{"formula": "Cs2K2Mg4Bi3Sb", "sg": "I4mm", "xc": "r²SCANh", "calculated band gap [eV]": 1.34}
{"formula": "Li2TeIBr5", "sg": "Cm", "case": "-1% uniaxial strain along [100]", "xc": "rVV10", "calculated band gap [eV]": 1.79}
{"formula": "rutile VO2", "sg": "P42/mnm", "xc": "BEEF-vdW", "calculated band gap [eV]": 0.00, "observed": "VO2 (P21/c): optical gap = 0.6 eV (threshold of d-d transitions, optical absorption)"}
{"formula": "Hf2ZrVN4", "sg": "Pmmm", "xc": "TM", "calculated band gap [eV]": 0.00}
{"formula": "Ba4GeS5", "sg": "I4", "case": "at 2 GPa", "xc": "HSE06", "calculated band gap [eV]": 2.86}
{"formula": "LaYS2", "sg": "P4/mmm", "xc": "r²SCAN+rVV10", "calculated band gap [eV]": 0.00}
{"formula": "TaPd2Ni", "sg": "P4/mmm", "case": "-1.2% biaxial strain in the (001) plane", "xc": "HSE03", "calculated band gap [eV]": 0.00}
{"formula": "Ba2SrSb2", "sg": "P-3m1", "xc": "LDA", "remark": "doubtful: the gap is so narrow that the bands may be crossed or inverted", "calculated band gap [eV]": 0.10}
{"formula": "HfZrTi2N4", "sg": "Cmmm", "xc": "rSCAN", "calculated band gap [eV]": 0.00}
{"formula": "InMnGaF6", "sg": "P312", "case": "+1.5% biaxial strain in the (0001) plane", "xc": "PBEsol0", "calculated band gap [eV]": 5.07}
{"formula": "Sr4ZnCdAs4", "sg": "Cm", "xc": "vdW-DF2", "calculated band gap [eV]": 0.24}
{"formula": "Ge", "sg": "P42/mnm", "xc": "HSE06", "calculated band gap [eV]": 1.59}
{"formula": "Al4BP5", "sg": "R3m", "xc": "revPBE0", "calculated band gap [eV]": 2.66}
{"formula": "LaTiO", "sg": "P4/nmm", "xc": "HSE06", "calculated band gap [eV]": 0.00}
{"formula": "ZrRuPdGa", "sg": "I-4m2", "xc": "TM", "calculated band gap [eV]": 0.00}
{"formula": "titanium nitride (TiN)", "case": "+1% biaxial strain in the (111) plane", "xc": "r2SCAN", "calculated band gap [eV]": 0.00, "observed": "unstrained TiN (rock-salt (B1), Fm-3m): band gap = 0 eV (a metal, no gap)"}